Simulation summary

| compound | symmetry | theory | result |
|---|---|---|---|
| scandium cobalt aluminum germanide Sc3CoAl3Ge2 | P-62m | MACE-MPA-0 (machine-learned potential) | elastic tensor component C44 89.07 GPa; Voigt-Reuss-Hill Poisson ratio ν_VRH 0.244; aggregate compressional wave velocity V_P 6.596 km s⁻¹; polycrystalline shear wave velocity 3.837 km s⁻¹; θ_D from the mean sound velocity 494.6 K |
| Li2MgTiSe4 | I-4 | SevenNet-l3i5 (machine-learned potential) | elastic tensor component C44 13.60 GPa; Voigt-Reuss-Hill Poisson ratio ν_VRH 0.339; aggregate compressional wave velocity V_P 3.603 km s⁻¹; polycrystalline shear wave velocity 1.779 km s⁻¹; θ_D from the mean sound velocity 201.8 K |
| Fe-Pd compound FePd5 | P-62m | SevenNet-l3i5 (machine-learned potential) | elastic tensor component C44 29.72 GPa; Voigt-Reuss-Hill Poisson ratio ν_VRH 0.375; aggregate compressional wave velocity V_P 4.573 km s⁻¹; polycrystalline shear wave velocity 2.045 km s⁻¹; θ_D from the mean sound velocity 279.7 K |
| Nb-Cr-Zn compound Nb2CrZn | P4/mmm | PET-OMat-S (machine-learned potential) | elastic tensor component C44 21.48 GPa; Voigt-Reuss-Hill Poisson ratio ν_VRH 0.400; aggregate compressional wave velocity V_P 5.048 km s⁻¹; polycrystalline shear wave velocity 2.065 km s⁻¹; θ_D from the mean sound velocity 277.6 K |
| BaSrZn2SiGe | P3m1 | PET-MAD-S 1.6 (machine-learned potential) | elastic tensor component C44 35.71 GPa; Voigt-Reuss-Hill Poisson ratio ν_VRH 0.196; aggregate compressional wave velocity V_P 4.526 km s⁻¹; polycrystalline shear wave velocity 2.784 km s⁻¹; θ_D from the mean sound velocity 310.6 K |
| copper indium manganese selenide Cu2InMnSe4 | I-42m | PET-OMat-S (machine-learned potential) | elastic tensor component C44 21.81 GPa; Voigt-Reuss-Hill Poisson ratio ν_VRH 0.373; aggregate compressional wave velocity V_P 3.790 km s⁻¹; polycrystalline shear wave velocity 1.704 km s⁻¹; θ_D from the mean sound velocity 199.0 K |
| MgZn4Te5 | I-4m2 | PET-MAD-S 1.6 (machine-learned potential) | elastic tensor component C44 27.83 GPa; Voigt-Reuss-Hill Poisson ratio ν_VRH 0.291; aggregate compressional wave velocity V_P 3.738 km s⁻¹; polycrystalline shear wave velocity 2.029 km s⁻¹; θ_D from the mean sound velocity 218.2 K |
| copper mercury aluminum selenide CuHg2AlSe4 | I-4 | PBEsol | elastic tensor component C44 28.61 GPa; Voigt-Reuss-Hill Poisson ratio ν_VRH 0.349; aggregate compressional wave velocity V_P 3.604 km s⁻¹; polycrystalline shear wave velocity 1.734 km s⁻¹; θ_D from the mean sound velocity 199.2 K |
| gold rhodium selenide AuRhSe2 | R-3m | PBEsol | elastic tensor component C44 13.23 GPa; Voigt-Reuss-Hill Poisson ratio ν_VRH 0.381; aggregate compressional wave velocity V_P 3.862 km s⁻¹; polycrystalline shear wave velocity 1.696 km s⁻¹; θ_D from the mean sound velocity 205.0 K |
| K2N3I | P4/mbm | SevenNet-l3i5 (machine-learned potential) | elastic tensor component C44 4.88 GPa; Voigt-Reuss-Hill Poisson ratio ν_VRH 0.302; aggregate compressional wave velocity V_P 3.156 km s⁻¹; polycrystalline shear wave velocity 1.681 km s⁻¹; θ_D from the mean sound velocity 191.2 K |
| Ga2S2Se | I41md | r²SCAN | elastic tensor component C44 24.41 GPa; highest Gamma-point phonon wavenumber of the calculated cell 396.2 cm⁻¹; Voigt-Reuss-Hill Poisson ratio ν_VRH 0.217; aggregate compressional wave velocity V_P 4.050 km s⁻¹; polycrystalline shear wave velocity 2.434 km s⁻¹; θ_D from the mean sound velocity 274.4 K |
| SrLiAs | P63/mmc | PET-OMat-S (machine-learned potential) | elastic tensor component C44 33.12 GPa; Voigt-Reuss-Hill Poisson ratio ν_VRH 0.181; aggregate compressional wave velocity V_P 4.580 km s⁻¹; polycrystalline shear wave velocity 2.858 km s⁻¹; θ_D from the mean sound velocity 324.9 K |
| strontium silver copper phosphide Sr3Ag2Cu2P4 | P-3m1 | PET-OMat-S (machine-learned potential) | elastic tensor component C44 19.36 GPa; Voigt-Reuss-Hill Poisson ratio ν_VRH 0.312; aggregate compressional wave velocity V_P 4.333 km s⁻¹; polycrystalline shear wave velocity 2.265 km s⁻¹; θ_D from the mean sound velocity 269.7 K |
| barium calcium gold phosphide BaCaAu2P2 | P-3m1 | PBEsol | elastic tensor component C44 34.48 GPa; Voigt-Reuss-Hill Poisson ratio ν_VRH 0.275; aggregate compressional wave velocity V_P 3.964 km s⁻¹; polycrystalline shear wave velocity 2.207 km s⁻¹; θ_D from the mean sound velocity 259.7 K |
| magnesium aluminum titanium oxide MgAl2TiO6 | R-3 | rigid-ion Morse (force field) | elastic tensor component C44 57.27 GPa; Voigt-Reuss-Hill Poisson ratio ν_VRH 0.293; aggregate compressional wave velocity V_P 8.423 km s⁻¹; polycrystalline shear wave velocity 4.556 km s⁻¹; θ_D from the mean sound velocity 702.2 K |
| yttrium iron zinc carbide Y2FeZnC | P4/mmm | PET-OMat-S (machine-learned potential) | elastic tensor component C44 41.61 GPa; Voigt-Reuss-Hill Poisson ratio ν_VRH 0.265; aggregate compressional wave velocity V_P 5.563 km s⁻¹; polycrystalline shear wave velocity 3.144 km s⁻¹; θ_D from the mean sound velocity 396.9 K |
| RbNa2BN2 | I4/mmm | PET-OMAD-S (machine-learned potential) | elastic tensor component C44 11.11 GPa; Voigt-Reuss-Hill Poisson ratio ν_VRH 0.317; aggregate compressional wave velocity V_P 4.695 km s⁻¹; polycrystalline shear wave velocity 2.432 km s⁻¹; θ_D from the mean sound velocity 323.6 K |
| cesium iridium oxide CsIrO2 | R-3m | SevenNet-l3i5 (machine-learned potential) | elastic tensor component C44 29.62 GPa; Voigt-Reuss-Hill Poisson ratio ν_VRH 0.308; aggregate compressional wave velocity V_P 4.398 km s⁻¹; polycrystalline shear wave velocity 2.315 km s⁻¹; θ_D from the mean sound velocity 309.0 K |
| platinum aluminum germanide PtAlGe | F-43m | HSE06 | elastic tensor component C44 41.41 GPa; Voigt-Reuss-Hill Poisson ratio ν_VRH 0.387; aggregate compressional wave velocity V_P 4.350 km s⁻¹; polycrystalline shear wave velocity 1.867 km s⁻¹; θ_D from the mean sound velocity 242.9 K |
| ordered In0.8Al0.2Sb | I-4 | PET-MAD-S 1.6 (machine-learned potential) | elastic tensor component C44 28.84 GPa; Voigt-Reuss-Hill Poisson ratio ν_VRH 0.292; Vickers hardness predicted by an empirical model 3.238 GPa; aggregate compressional wave velocity V_P 3.681 km s⁻¹; polycrystalline shear wave velocity 1.996 km s⁻¹; θ_D from the mean sound velocity 205.1 K |
| In2GaAsSb2 | I-4m2 | PBEsol | elastic tensor component C44 32.70 GPa; Voigt-Reuss-Hill Poisson ratio ν_VRH 0.282; Vickers hardness predicted by an empirical model 3.795 GPa; aggregate compressional wave velocity V_P 3.836 km s⁻¹; polycrystalline shear wave velocity 2.114 km s⁻¹; θ_D from the mean sound velocity 224.7 K |
| cesium magnesium arsenide CsMg4As3 | P4/mmm | MACE-MPA-0 (machine-learned potential) | elastic tensor component C44 8.32 GPa; Voigt-Reuss-Hill Poisson ratio ν_VRH 0.236; aggregate compressional wave velocity V_P 3.563 km s⁻¹; polycrystalline shear wave velocity 2.095 km s⁻¹; θ_D from the mean sound velocity 228.5 K |
| Ti-Cu-Al compound Ti3CuAl2 | P3m1 | PET-OMAD-S (machine-learned potential) | elastic tensor component C44 40.13 GPa; Voigt-Reuss-Hill Poisson ratio ν_VRH 0.352 |
| TaIr3Al2 | P4/mmm | SevenNet-0 (machine-learned potential) | elastic tensor component C44 74.72 GPa; Voigt-Reuss-Hill Poisson ratio ν_VRH 0.404; aggregate compressional wave velocity V_P 4.540 km s⁻¹; polycrystalline shear wave velocity 1.821 km s⁻¹; θ_D from the mean sound velocity 252.3 K |